Tl3Ce2VSe6 in C2/m / r²SCAN+rVV10 / computed band gap Eg: 0.00 eV
Ca1 Ni5 Si2 in Immm / r2SCAN meta-GGA / per-atom electron population of the occupied Ni(3d) states: 8.9 / barycentre of the filled part of the Ni 3d band referenced to the Fermi energy: -2.12 eV / per-atom electron population of the occupied Si(3p) states: 3.2 / barycentre of the filled part of the Si 3p band referenced to the Fermi energy: -4.13 eV
Ir5 Ru1 V4 in P4/mmm / r2SCAN meta-GGA / orbital-resolved DOS at EF for V 3d (eV⁻¹ per V atom): 1.29 / orbital-resolved DOS at EF for Ru 4d (eV⁻¹ per Ru atom): 1.18 / orbital-resolved DOS at EF for Ir 5d (eV⁻¹ per Ir atom): 0.55
Li1 S2 Tl3 in C2/m / r²SCAN+rVV10 / electron band mass: 0.52 m0
B2 La2 Rh5 Sn1 in P4/mbm / r2SCAN meta-GGA / orbital-resolved DOS at EF for La 5d (eV⁻¹ per La atom): 0.17 / orbital-resolved DOS at EF for La 4f (eV⁻¹ per La atom): 0.022 / orbital-resolved DOS at EF for Rh 4d (eV⁻¹ per Rh atom): 0.37 / orbital-resolved DOS at EF for Sn 5s (eV⁻¹ per Sn atom): 0.056 / orbital-resolved DOS at EF for Sn 5p (eV⁻¹ per Sn atom): 0.22 / orbital-resolved DOS at EF for B 2p (eV⁻¹ per B atom): 0.16
Ag2GeTe3 in Cc / r²SCAN+rVV10 / C44: 12.7 GPa / C55: 8.3 GPa / C66: 14.0 GPa / C15: 11.1 GPa / C25: -2.4 GPa / C35: 1.6 GPa
Cr9 Mn3 S16 in R3m / HSE06 hybrid DFT / computed band gap Eg: 1.11 eV
LaTiPt2Zn in I-4m2 / r2SCAN meta-GGA / orbital-resolved DOS at EF for La 5d (eV⁻¹ per La atom): 0.92 / orbital-resolved DOS at EF for La 4f (eV⁻¹ per La atom): 0.11 / orbital-resolved DOS at EF for Ti 3d (eV⁻¹ per Ti atom): 2.06 / orbital-resolved DOS at EF for Pt 5d (eV⁻¹ per Pt atom): 0.24 / orbital-resolved DOS at EF for Zn 3d (eV⁻¹ per Zn atom): 0.008
Ca5 Ge2 Pt1 in I4/mcm / r2SCAN meta-GGA / plasma frequency: 1.66 eV / rms Fermi velocity ⟨v_F²⟩^(1/2): 3.07 ×10⁵ m/s / interconnect figure of merit ρλ: 57.5 ×10⁻¹⁶ Ω m² / smallest principal plasma frequency: 1.63 eV / ωp,max: 1.70 eV / figure of merit ρλ along the optimal transport axis: 54.8 ×10⁻¹⁶ Ω m²
Ca1 Li2 Se4 U1 in P2/m / r²SCAN shifted to the HSE06 gap / static index of refraction (electronic only): 2.31 / ion-clamped dielectric constant: 5.34 / refractive index at 589 nm: 2.44 / long-wavelength Δn: 0.142 / birefringence Δn at 589 nm: 0.212 / direct absorption edge (α = 1 μm⁻¹): 2.71 eV
Br1 Cl8 Pa2 in C2/m / r²SCAN+rVV10 / electron band mass: 4.30 m0
Al8 Li2 Ni1 in P4/mmm / r2SCAN meta-GGA / formation enthalpy: -0.21 eV/atom